Calculations on Hf2VGe2 (space group P4/mbm) with DFT (r2SCAN) yield a density of 10.70 g cm⁻³, an average nearest-neighbor distance of 2.594 angstrom, a lattice parameter a of 6.713 angstrom, a c-axis lattice parameter of 3.809 angstrom and an average bond length from V to its 4 closest atoms of 2.620 angstrom.